First-principles data

Task: estimate the MGGAC result for zirconium titanium tin selenide (ZrTiSnSe6) (P3m1, no. 156).
Answer: theoretical bandgap energy 0.45 eV

Task: estimate the HSE result for MgScNO (Pbcm, no. 57) (at 4.5 GPa) (remark: doubtful).
Answer: harmonic average of the effective mass of holes over crystal directions 0.493 m₀